r²SCAN gives Ge$_{2}$Si$_{5}$C$_{5}$ (space group Cm) an E$_{form}$ of 0.57 eV atom⁻¹.
LAK predicts that W$_{2}$Hf$_{2}$S$_{7}$Se (space group Pm) (remark: doubtful: it includes the strain energy of another functional's geometry) has an E$_{form}$ of -1.04 eV atom⁻¹.
SevenNet-0 (machine-learned potential) gives SbBN$_{2}$ (space group P$\bar{3}$m1) (remark: doubtful: it includes the strain energy of another functional's geometry) an E$_{form}$ of 0.40 eV atom⁻¹.
PBE predicts that PbMgSe$_{2}$ (lead magnesium selenide) (space group P3m1) has an E$_{form}$ of -0.78 eV atom⁻¹.
PBE gives Mg$_{4}$CePtAg$_{2}$ intermetallic (space group R$\bar{3}$m) (remark: doubtful: it includes the strain energy of another functional's geometry) an E$_{form}$ of -0.27 eV atom⁻¹.
r²SCAN gives IrAs (space group P63/mmc) an E$_{form}$ of -0.17 eV atom⁻¹.
MACE-MPA-0+D3(BJ) (machine-learned potential) predicts that AlGaP$_{2}$S$_{8}$ (space group C2) has an E$_{form}$ of -0.55 eV atom⁻¹.
LDA gives Ga$_{5}$InP$_{6}$ (gallium indium phosphide) (space group P3m1) (remark: doubtful: it includes the strain energy of another functional's geometry) an E$_{form}$ of -0.34 eV atom⁻¹.
PET-OMat-S (machine-learned potential) gives Ta$_{2}$W$_{3}$CN$_{4}$ (space group Amm2) an E$_{form}$ of -0.58 eV atom⁻¹.
In experiments on InS (Pnnm), the formation enthalpy is -138.1 kJ/mol (298.15 K). PBE predicts that InS (indium sulfide) (space group Pm$\bar{3}$m) has an E$_{form}$ of -0.18 eV atom⁻¹.
PBEsol gives CuIn$_{3}$ intermetallic (space group Immm) an E$_{form}$ of 0.07 eV atom⁻¹.
PBE predicts that Sc$_{2}$GaAlO$_{6}$ (scandium gallium aluminum oxide) (space group R3) has an E$_{form}$ of -2.98 eV atom⁻¹.
PET-OMat-S (machine-learned potential) predicts that MnFeBr$_{6}$ (manganese iron bromide) (space group R3) (remark: doubtful: it includes the strain energy of another functional's geometry) has an E$_{form}$ of -0.69 eV atom⁻¹.
SevenNet-l3i5 (machine-learned potential) predicts that Cs$_{2}$FeCl$_{4}$ (cesium iron chloride) (space group I4/mmm) has an E$_{form}$ of -1.47 eV atom⁻¹.
PET-OMat-S (machine-learned potential) predicts that SiGe (space group I$\bar{4}$m2) has an E$_{form}$ of 0.35 eV atom⁻¹.
PBEsol predicts that W3Ta3PtAg (space group Pmmm) has an E$_{form}$ of 0.05 eV atom⁻¹.